r²SCAN+U+rVV10 run on CsNiBr3 (cesium nickel bromide) [P63/mmc] finished: formation energy = -1.27 eV atom⁻¹
r²SCAN run on Sr3AlHO4 [I4/mcm] finished: formation energy = -2.76 eV atom⁻¹
r²SCAN run on zinc-blende indium nitride finished: formation energy = -0.09 eV atom⁻¹; vs measured: InN (P63mc): formation enthalpy = -0.0889 eV/atom (298.15 K)
r²SCAN run on Zn2InPN4 [Pmn21] finished: formation energy = -0.46 eV atom⁻¹
r²SCAN run on SrBe2N2 [I4/mcm] finished: formation energy = -1.22 eV atom⁻¹
r²SCAN run on tetragonal double perovskite barium holmium tantalate finished: formation energy = -3.50 eV atom⁻¹
r²SCAN run on CaPd3Ti4O12 [Im-3] finished: formation energy = -2.46 eV atom⁻¹
r²SCAN run on BaSr2(AsO4)2 [R-3m] finished: formation energy = -2.51 eV atom⁻¹
r²SCAN+rVV10 run on Mo3Se4S2 [P3m1] finished: formation energy = -0.81 eV atom⁻¹
r²SCAN run on LaAg2BiO2Se2 [P4mm] finished: formation energy = -1.46 eV atom⁻¹
r²SCAN run on MgRuO4 [Pnc2] finished: formation energy = -1.57 eV atom⁻¹
r²SCAN+rVV10 run on Ag2MgP2S6 [C2/c] finished: formation energy = -0.57 eV atom⁻¹
r²SCAN+U run on MnSnF4 [P-1] finished: formation energy = -2.67 eV atom⁻¹
r²SCAN+U+rVV10 run on CoCl2·2H2O [C2/m] finished: formation energy = -1.09 eV atom⁻¹; vs measured: formation enthalpy = -220.6 kcal/mol for CoCl2(H2O)2, or -1.063 eV/atom (298.15 K)
r²SCAN run on CuU3O10 [P-1] finished: formation energy = -2.89 eV atom⁻¹
r²SCAN+rVV10 run on SrCaMgAsP [Cmc21] finished: formation energy = -1.29 eV atom⁻¹
r²SCAN run on Ba3ZrRu2O9 [P63/mmc] finished: formation energy = -2.57 eV atom⁻¹
r²SCAN run on KPt2S3 [R-3m] finished: formation energy = -0.81 eV atom⁻¹
r²SCAN+U+rVV10 run on FeBr3 (iron(III) bromide) [R-3] finished: formation energy = -0.66 eV atom⁻¹; vs measured: formation enthalpy = -62.8 kcal/mol
r²SCAN run on Ba4InTaO8 [Cmmm] finished: formation energy = -2.95 eV atom⁻¹
r²SCAN run on CsCdPO4 (cesium cadmium phosphate) [P21] finished: formation energy = -2.20 eV atom⁻¹
r²SCAN+rVV10 run on MgCd2ZnSe4 [I-4] finished: formation energy = -0.93 eV atom⁻¹
r²SCAN run on CaSmCuO3Cl [P4/nmm] finished: formation energy = -2.62 eV atom⁻¹
r²SCAN+rVV10 run on Sr4BiPO [I4mm] finished: formation energy = -1.77 eV atom⁻¹
r²SCAN+U run on V3O3(PO4) [R3m] finished: formation energy = -2.53 eV atom⁻¹
r²SCAN run on Ba3CrO6 [Cmc21] finished: formation energy = -2.64 eV atom⁻¹
r²SCAN+U run on BaMn3(PO4)3 [Imma] finished: formation energy = -2.61 eV atom⁻¹
r²SCAN run on Y3VO7 [C2221] finished: formation energy = -3.48 eV atom⁻¹
r²SCAN+U run on Ni9O10 [P-1] finished: formation energy = -1.14 eV atom⁻¹
r²SCAN run on EuHBr (europium hydride bromide) [P4/nmm] finished: formation energy = -1.56 eV atom⁻¹
r²SCAN run on BaInGaF6 [P3m1] finished: formation energy = -3.12 eV atom⁻¹
r²SCAN+rVV10 run on GaSe2 [P1] finished: formation energy = -0.50 eV atom⁻¹